Calculated properties

According to r2SCAN, Cr₃C₂ in Cmcm (+1.2% uniaxial strain parallel to [010]) has a largest Cr–ligand distance in the first coordination shell of 2.138 Å and a ⟨ε⊥⟩ of -0.330 %. According to PBEsol, CrTe₂ in Pnnm ((001)-plane biaxial strain: +0.5%) (remark: not the ground state) has a largest Cr–ligand distance in the first coordination shell of 2.642 Å and an ε⊥ (normal to the (001) plane) of -0.437 %. According to PBEsol, Zr₂CrMnCo₂ in Cmcm ((100)-plane biaxial strain: -1.5%) (remark: doubtful) has a largest Cr–ligand distance in the first coordination shell of 2.424 Å and an ε⊥ (normal to the (100) plane) of 1.072 %.